{"compound": "amorphous In-Ga-Zn oxide (In:Ga:Zn = 1:1:4)", "system": "O atom (neighbours Zn at 1.98 Å (which has 3 O), Zn at 1.98 Å (4 O), In at 2.09 Å (5 O), In at 2.18 Å (6 O); 2.69 Å from the defect) at an O vacancy holding two H (charge 0; as two H on metals; the missing O was bonded to 1 In and 3 Zn; nearest metals Zn at 1.9 Å, Zn at 2.1 Å, Zn at 2.3 Å, In at 2.6 Å and Zn at 3.1 Å)", "method": "HSE06 on r2SCAN geometries", "remark": "such values missed their lab check; a learned potential made the glass", "¹⁷O quadrupole coupling constant (C_Q) [MHz]": 2.05, "quadrupolar asymmetry parameter η_Q": 0.77}
{"compound": "oxidation of the Si-Si bond in the silicon cluster model Si(OH)3-SiH3 by HOCl in aqueous solution", "system": "3 additional explicit waters, etchant concentration 1 mol L⁻¹, via a stepwise oxidation mechanism, not the lowest route located", "method": "ωB97M-V/SMD//B3LYP-D4", "remark": "this method missed its lab check", "overall free-energy barrier ΔG‡ (25 °C, largest climb from the reactants or any earlier minimum) [kJ mol⁻¹]": 79.6}